Crystal	Space group	Case	Functional	Remark	Result
1T-zirconium(IV) telluride	P-3m1, No. 164	neutral Zr vacancy (VZr), Zr-rich	r2SCAN+rVV10	-	unrelaxed defect formation energy 5.35 eV; total moment difference (final − initial) 0.0 μB
As2 S1 Se2	C2/m, No. 12	neutral As vacancy (VAs), site 4i at 0.11 0 0.42, As-rich	r2SCAN+rVV10	ends as Se on As's site beside a vacancy of Se	unrelaxed defect formation energy 2.65 eV; total moment difference (final − initial) 1 μB
In1 Sr1	Fdd2, No. 43	neutral In vacancy (VIn), site 16b at 0.12 0.21 0.96, In-rich	r2SCAN	-	unrelaxed defect formation energy 1.94 eV
Ag4 Ba4 Si2 Te9	Pbam, No. 55	neutral Ag vacancy (VAg), site 4g at 0.23 0.12 0, Ag-rich	r2SCAN+rVV10	-	unrelaxed defect formation energy 0.14 eV
tetragonal yttrium sulfide fluoride	-	neutral S vacancy (VS), S-rich	r2SCAN	-	unrelaxed defect formation energy 4.36 eV; total moment difference (final − initial) 0.1 μB
Ca1 O4 Y2	Fd-3m, No. 227	neutral Y vacancy (VY), Y-rich	r2SCAN	-	unrelaxed defect formation energy 15.25 eV; total moment difference (final − initial) 1 μB
F1 O4 Se1 Y1	C2/m, No. 12	neutral O vacancy (VO), site 4i at 0.24 0 0.48, O-rich	r2SCAN	-	unrelaxed defect formation energy 1.36 eV; total moment difference (final − initial) 0.0 μB
Au3 Ga4 La2 Sn1	P-4m2, No. 115	neutral Au vacancy (VAu), site 2g at 0 0.5 0.62, Au-rich	r2SCAN	ends as Ga on Au's site beside a vacancy of Ga	unrelaxed defect formation energy 2.31 eV
Sn3 Sr1	R-3m, No. 166	neutral Sr vacancy (VSr), site 6c at 0 0 0.14, Sr-rich	r2SCAN	-	unrelaxed defect formation energy 2.72 eV
Ti2Ga	P63/mmc	neutral Ti vacancy, site 2a at 0 0 0, Ti-rich	r2SCAN	-	unrelaxed defect formation energy 2.01 eV; total moment difference (final − initial) -4.8 μB
scheelite-type lutetium vanadate	-	neutral Lu vacancy (Vac_Lu), Lu-rich	r2SCAN	-	unrelaxed defect formation energy 16.48 eV; total moment difference (final − initial) 1 μB
ScFe6Ga6	Immm	neutral Fe vacancy, site 8k at 0.25 0.25 0.25, Fe-rich	r2SCAN	-	unrelaxed defect formation energy 1.95 eV; total moment difference (final − initial) -1.9 μB
Al4 Ba1 O7	Pmn21, No. 31	neutral O vacancy (VO), site 4b at 0.13 0.73 0.83, O-rich	r2SCAN	-	unrelaxed defect formation energy 6.61 eV; total moment difference (final − initial) 0.0 μB
Ge1 Na1 O5 Ta1	C2/c, No. 15	neutral Ge vacancy (VGe), Ge-rich	r2SCAN	-	unrelaxed defect formation energy 12.19 eV; total moment difference (final − initial) 2 μB
high-temperature LaIr2Si2	-	neutral Ir vacancy (VIr), site 2c at 0.25 0.25 0.63, Ir-rich	r2SCAN	-	unrelaxed defect formation energy 2.78 eV; total moment difference (final − initial) 0.0 μB
Cu1 P1 S3	P42/mnm, No. 136	neutral S vacancy (VS), site 4f at 0.21 0.21 0, S-rich	r2SCAN	-	unrelaxed defect formation energy 1.64 eV; total moment difference (final − initial) 0.0 μB